First-principles data

cubic W (tungsten) [Im-3m], slip along [001] on the (100) plane
functional: DFT (r2SCAN)
remark: not checked against measurements
unstable stacking fault energy (relaxed only along the normal): 4007 mJ/m²
fraction of the slip at the energy's maximum (relaxed only along the normal): 0.5
greatest restoring stress (relaxed only along the normal): 40.41 GPa

reaction Ni(EtCp)2(g) + 3 AlH3(N(CH3)3)(g) → NiAl3(s) + 2 cyclo[C(CHCH3)CHCHCHCH](g) + 3 N(CH3)3(g) + 11/2 H2(g)
functional: rev-vdW-DF2
remark: this method missed its lab check, putting depositions too far uphill
electronic reaction energy: -0.18 eV
reaction free energy with each gas at 1 bar (200 °C): -4.54 eV
reaction free energy with each gas at 1 bar (300 °C): -5.35 eV
reaction free energy with each gas at 1 bar (400 °C): -6.16 eV

fcc copper, F_i migration, path: the lowest for long-range travel
functional: DFT (r2SCAN)
remark: the same calculation in PBEsol missed its lab check
migration volume (positive if pressure raises the barrier): 0.0 Å³
slope of the migration barrier with tensile biaxial strain in the (111) plane (minimum over orientations): -75 meV/%
slope of the migration barrier with tensile biaxial strain in the (111) plane (maximum over orientations): 24 meV/%
slope of the migration barrier with tensile strain under uniaxial stress along [100]: 0 meV/%

diamond cubic silicon, Zr interstitial defect (Zr_i), total magnetization (μB): 3 for q = +1, 2 for q = 0
functional: DFT (r2SCAN)
remark: the spin is unsure; such values missed their lab check
relaxation energy (charge +1, from the geometry of charge 0): 0.05 eV
Huang Rhys factor (charge +1, from the geometry of charge 0): 1.7
effective phonon energy (charge +1, along the +1/0 configuration coordinate): 28 meV
relaxation energy (charge 0, from the geometry of charge +1): 0.04 eV
Huang Rhys factor (charge 0, from the geometry of charge +1): 1.6
effective phonon energy (charge 0, along the +1/0 configuration coordinate): 28 meV

amorphous multicomponent oxide with In, Ga and Zn cations in a mole ratio of 2:1:1, Zn atom (bonded to 4 O; 2.71 Å from the defect) at interstitial H (charge -1; as a hydroxyl; nearest metals In at 2.6 Å, Zn at 2.6 Å, In at 2.6 Å, In at 2.6 Å and Zn at 2.7 Å)
functional: DFT (r2SCAN)
remark: not checked against measurements; a learned potential made the glass; it may ionize in a larger cell; metals trap two of the electrons, and in HSE06 such forms are almost never as stable as charge +1; without the cell's charged background, about 0.2 eV higher per unit of positive charge; with the core hole its sign may differ
initial-state Zn 1s binding-energy shift (relative to its element's mean in the defect-free film): 0.05 eV
initial-state Zn 1s binding-energy shift (relative to the same atom without the defect): -0.12 eV

MgO [Fm-3m], vacancy of Mg next to a vacancy of Mg, charge -2, spin 1, about D2h symmetry, nucleus: O with 4 Mg at 2.04 to 2.11 Å, with the most spin, mean of 2 alike
functional: r2SCAN on HSE06 geometries
remark: in a test radical the isotropic part was over 25% off the all-electron value
isotropic ¹⁷O hyperfine coupling a: -42.7 MHz
axial ¹⁷O hyperfine coupling b (A∥ = a + 2b): -54.9 MHz

TaN [P-6m2], WC-type structure, under a constant hydrostatic pressure of 8 GPa
functional: DFT (r2SCAN)
lattice constant a: 2.914 Å
lattice constant c: 2.867 Å

AlCpCl2 adsorbed on Al/Ni-terminated NiAl(110)
functional: detailed balance with unit sticking on r2SCAN+rVV10//rev-vdW-DF2
remark: the same calculation in rev-vdW-DF2 missed its lab check on binding energies
log10 of the desorption rate constant in s⁻¹ (200 °C): -0.3
log10 of the desorption rate constant in s⁻¹ (300 °C): 2.7
log10 of the desorption rate constant in s⁻¹ (400 °C): 4.8

gaseous FeI(CO)3, name: tricarbonyliodoiron
functional: r2SCAN-D4//ωB97X-D3(BJ)
remark: not checked against measurements; a ground state's spin is unsure
vertical ionization energy: 8.51 eV
adiabatic ionization energy: 8.54 eV
adiabatic electron affinity: 3.00 eV

NH2* → NH* + H* on Ir(111) precovered with 7.8 × 10¹⁴ NH cm⁻², 1.03 nm² surface supercell
functional: harmonic transition-state theory on optB88-vdW//rev-vdW-DF2
remark: the same calculation in rev-vdW-DF2 missed its lab check on clean surfaces' barriers; the barrier may be far too high, as the path may not begin at the reactant's lowest pose; the layer rearranges into a higher form than its reference, and a lower one may exist; the barrier may be too low, as DFT didn't follow the whole path
log10 of the forward rate constant in s⁻¹ (200 °C): -5.0
log10 of the forward rate constant in s⁻¹ (300 °C): -1.9
log10 of the forward rate constant in s⁻¹ (400 °C): 0.2
log10 of the backward rate constant in s⁻¹ (300 °C, per site at unit coverages): 2.4

Pt2Mo-type VNi2 [Immm]
functional: RPBE + Boltzmann transport
remark: the same calculation in r2SCAN missed its lab check
phonon-limited resistivity at 373 K (along a): 14.4 μΩ cm
phonon-limited resistivity at 373 K (along b): 19.1 μΩ cm
phonon-limited resistivity at 373 K (along c): 59.1 μΩ cm
phonon-limited resistivity at 373 K (averaged over directions): 21.6 μΩ cm

gas-phase insertion reaction of SiH2 with RhCl3 giving Rh(SiH2Cl)Cl2
functional: ωB97X-D3(BJ)
Rh-Cl distance (broken bond, in the product): 3.43 Å
Rh-Cl Mayer bond order (broken bond, in the product): 0.05
Rh-Si distance (new bond in the product): 2.34 Å
Rh-Si Mayer bond order (new bond in the product): 0.88
Si-Cl distance (new bond in the product): 2.05 Å
Si-Cl Mayer bond order (new bond in the product): 1.15

bimolecular gas-phase abstraction step CH3 + AlCl3 → CH3Cl + AlCl2
functional: transition-state theory with Eckart tunneling on CCSD(T)//ωB97X-D3(BJ)
remark: this method's rates of abstraction were about tenfold off measurements
log10 of the rate constant in cm³ molecule⁻¹ s⁻¹ (100 °C, high-pressure limit): -31.8
log10 of the rate constant in cm³ molecule⁻¹ s⁻¹ (200 °C, high-pressure limit): -27.7
log10 of the rate constant in cm³ molecule⁻¹ s⁻¹ (300 °C, high-pressure limit): -25.1
log10 of the rate constant in cm³ molecule⁻¹ s⁻¹ (400 °C, high-pressure limit): -23.2

pristine (100) surface of TiN, reaction Ru(chd)(CO)3 → Ru(chd)(CO)2* + CO* (Ru(chd)(CO)3 = tricarbonyl(1,3-cyclohexadiene)ruthenium) at a full inhibitor layer of butanethiol (bound by BuSH → C4H9S* + ½ H2; 5.6 per nm²), less one molecule per cell,, 1.78 nm² surface unit cell
functional: r2SCAN+rVV10
remark: not checked against measurements; from a constrained structure, not a true saddle; the inhibitors move aside, over an unknown barrier; the reference layer relaxed to a lower form; the true top may be higher
transition-state energy (relative to the separated reactants): 1.89 eV
activation barrier (from the adsorbed state): 2.38 eV
shift of the transition-state energy by the inhibitor (inhibited less uninhibited surface, each at its best site): 2.82 eV

gaseous NiCl2(C2H4), name: dichloro(ethylene)nickel
functional: ωB97M-V without VV10//ωB97X-D3(BJ)
dipole moment: 3.72 D

amorphous Al2O3 on amorphous InGaZnO4, Ga atom (bonded to 1 N at 1.89 Å and 4 O at 1.91 to 2.15 Å; bonded to the added N; 1.0 Å into the amorphous InGaZnO4 from the interface) at an O vacancy with added N (charge -1; 0.1 Å into the amorphous InGaZnO4 from the interface) in a stack
functional: HSE06 ΔSCF
remark: atoms' shifts narrowly missed their lab check; one small model of the interface; includes a wider rearrangement of the stack
core-level Ga 2p binding-energy shift (relative to the mean line inside the amorphous InGaZnO4 without the defect): -0.34 eV